{"formula": "V_O near the Al2O3/InP(001) interface (In-terminated InP)", "case": "3.5 Å into the amorphous Al2O3 from interface 1, the upper cation-terminated (001) face of InP against Al2O3, at a site bonded to 3 Al", "xc": "TASK", "remark": "one site in one model; a metastable level in HSE06; the same calculation in HSE06 missed its lab check", "trap energy ET − EV for the +1/0 transition, with respect to the InP valence band [eV]": 0.73}